When La2MgO4 (space group Cmce) is calculated with GW (G0W0 from r2SCAN), the computed Eg^dir is 5.17 eV, the computed E_gap with SO coupling is 5.16 eV and the computed direct band gap with SOC is 5.16 eV.
When Y6IO12 (space group R-3) is calculated with HSE, the computed Eg^dir is 1.36 eV and the computed E_gap with SO coupling is 1.34 eV.